Simulation summary

r²SCAN+rVV10 run on amorphous La2Si2O7, one Kr atom, at one cell's bottleneck, centred 1.75 Å from the nearest atom of the undisturbed glass, closest contact Kr to O 2.71 Å (remark: not checked against measurements; a learned potential made the glass; bonds of the glass change; what the saddle joins is unconfirmed; one of the path's saddles is unconfirmed, so the barrier may be too low; a lower path may be missing) finished: gas permeation barrier, taken as the maximum insertion energy along the easiest path through the glass with respect to the free gas = 3.33 eV, Ea for diffusion (highest transition state on the easiest route through the glass vs. the most stable site) = 2.76 eV, change in the permeation barrier due to zero-point motion = 0.02 eV